Task: estimate the G0W0 with spin-orbit coupling result for orthorhombic Cd2TeSe (Pmc2_1, No. 26).
Answer: calculated E_g 1.49 eV

Task: estimate the DFT-r2SCAN result for tetragonal Ti2Sb (I4/mmm, No. 139).
Answer: mass density 6.35 g/cm³, energy above the convex hull of competing phases -24 meV atom⁻¹, cohesive energy of the solid 4.52 eV/atom and Fermi-level density of states 0.74 per eV per atom

Q: What does DFT-HSE06 give for orthorhombic Mg4Si2O7(OH)2·H2O (Imm2, No. 44)?
A: The calculated E_g is 6.23 eV.

Task: estimate the r2SCAN+U result for monoclinic NiMgLa2O5 (P2_1/m, No. 11).
Answer: mass density 6.00 g/cm³ and energy above the convex hull of competing phases 60 meV atom⁻¹

Q: What does r2SCAN+rVV10 give for tetragonal InTe2 (I4/m, No. 87)?
A: The mass density is 6.02 g/cm³, the energy above the convex hull of competing phases is 40 meV atom⁻¹ and the cohesive energy of the solid is 2.87 eV/atom.

Task: estimate the DFT-r2SCAN result for orthorhombic K4C2N2S (Pbam, No. 55).
Answer: net magnetization 0.00 μ_B/atom

Q: What does DFT-r2SCAN give for tetragonal AuRuTa2 (P4/nmm, No. 129)?
A: The net magnetization is 0.00 μ_B/atom.

Q: What does DFT-r2SCAN give for monoclinic HfFeMnN3 (Pm, No. 6)?
A: The net magnetization is 0.00 μ_B/atom.

Q: What does r2SCAN+rVV10 give for tetragonal SnCdGe2Te4 (P4/mmm, No. 123)?
A: The formation enthalpy is -0.17 eV/atom.

Task: estimate the r2SCAN+U result for monoclinic Ti3ScO6 (C2/m, No. 12).
Answer: net magnetization 0.00 μ_B/atom

Q: What does DFT-r2SCAN give for CaCu2ZnO4 (P42/mmc)?
A: The mass density is 5.63 g/cm³, the energy above the convex hull of competing phases is 94 meV atom⁻¹ and the cohesive energy of the solid is 4.36 eV/atom.

Q: What does DFT-r2SCAN give for trigonal Ga2PtPd3Sc2 (P3m1, No. 156)?
A: The mass density is 9.08 g/cm³, the energy above the convex hull of competing phases is 26 meV atom⁻¹, the cohesive energy of the solid is 4.90 eV/atom and the Fermi-level density of states is 0.62 per eV per atom.

Q: What does DFT-r2SCAN give for the (150) facet of orthorhombic Be4BO4N (Cmc2_1, No. 36)?
A: The surface energy γ is 1.60 J/m².

Task: estimate the DFT-PBEsol result for tetragonal indium orthovanadate (I4_1/a, No. 88).
Answer: net magnetization 0.00 μ_B/atom

Q: What does DFT-r2SCAN give for the (20-1) facet of monoclinic Sn4Ni3 (C2/m, No. 12) (treated as non-magnetic)?
A: The surface energy γ is 1.04 J/m².

Q: What does DFT-r2SCAN give for monoclinic zirconium(IV) oxide (C2/m, No. 12)?
A: The rigidity modulus is 48 GPa and the Young's modulus E is 133 GPa.
Experiment gives ZrO2 (baddeleyite, P21/c) a shear modulus of 97 GPa. Experiment gives ZrO2 (phase not stated) a Young's modulus of 210 GPa (ceramic, sintered).

Q: What does r2SCAN+rVV10 give for monoclinic VAuSe3 (C2/m, No. 12) (remark: the magnetic order is undecided)?
A: The largest local moment is 1.38 Bohr magnetons, the saturation magnetisation μ_0M_s is 0.11 T, the magnitude of the spin polarization at the Fermi level is 55 % and the E(lowest non-FM order) − E(FM) is 1 meV per magnetic atom.

Q: What does r2SCANh give for triclinic vanadium dioxide fluoride (P1, No. 1)?
A: The calculated E_g^dir is 3.03 eV, the mass density is 3.78 g/cm³ and the energy above the convex hull of competing phases is 31 meV atom⁻¹.

Task: estimate the DFT-r2SCAN result for triclinic yttrium zirconate (P1, No. 1).
Answer: formation enthalpy -3.80 eV/atom
Measurements on Y2Zr2O7 (Fm-3m) find a formation enthalpy of -985.18 kcal/mol (298 K).

Task: estimate the r2SCAN+U result for triclinic MgMn5TiP6O24 (P1, No. 1).
Answer: mass density 3.33 g/cm³ and energy above the convex hull of competing phases 43 meV atom⁻¹

Q: What does r2SCAN+rVV10 give for orthorhombic Al2BiO5 (Pmc2_1, No. 26)?
A: The net magnetization is 0.00 μ_B/atom.

Q: What does r2SCAN+rVV10 give for monoclinic HgCuCl4 (P2_1/c, No. 14)?
A: The volume is 21.9 Å³ per atom.

Q: What does DFT-r2SCAN give for tetragonal MgK6Si8 (I-42m, No. 121)?
A: The mass density is 1.67 g/cm³, the energy above the convex hull of competing phases is 135 meV atom⁻¹ and the cohesive energy of the solid is 2.95 eV/atom.

Q: What does r2SCAN+rVV10 give for orthorhombic GeSb2O7 (C222_1, No. 20)?
A: The volume is 10.7 Å³ per atom.

Task: estimate the DFT-r2SCAN result for orthorhombic FeSc3C4 (Immm, No. 71).
Answer: net magnetization 0.00 μ_B/atom

Q: What does DFT-PBEsol give for orthorhombic FeY3C (Cmcm, No. 63)?
A: The rigidity modulus is 26 GPa and the Young's modulus E is 70 GPa.

Q: What does DFT-r2SCAN give for the (-111) facet of triclinic GaMn2Li2Te5 (P1, No. 1)?
A: The surface energy γ is 0.36 J/m².

Q: What does DFT-r2SCAN give for monoclinic NbTa2LaN6 (P2_1/c, No. 14)?
A: The formation enthalpy is -1.35 eV/atom.

Q: What does DFT-r2SCAN give for monoclinic Ir2CaO5 (P2/m, No. 10)?
A: The calculated E_g is 0.00 eV.

Q: What does DFT-r2SCAN give for Cr2V2O2(BO4)(PO4) (C2)?
A: The net magnetization is 0.00 μ_B/atom.

Task: estimate the DFT-r2SCAN result for orthorhombic BeTi4N2 (Cmcm, No. 63).
Answer: rigidity modulus 142 GPa and Young's modulus E 343 GPa

Q: What does DFT-r2SCAN give for Mn4GaGe3 (R3)?
A: The rigidity modulus is 46 GPa and the Young's modulus E is 116 GPa.